Task: estimate the r2SCAN result for Mn₃FeCo₄ (space group #123).
Answer: formation enthalpy -0.2 eV per atom

Task: estimate the r²SCAN+rVV10 result for CuIn₂₄As₇Se₄₈ (space group #1).
Answer: formation enthalpy -0.5 eV per atom

Q: What does r2SCAN give for MgHf₂Ni₉ (space group #123)?
A: The formation enthalpy is -0.3 eV per atom.

Task: estimate the r²SCAN+rVV10 result for SrPtCd₂ (space group #63).
Answer: formation enthalpy -0.6 eV per atom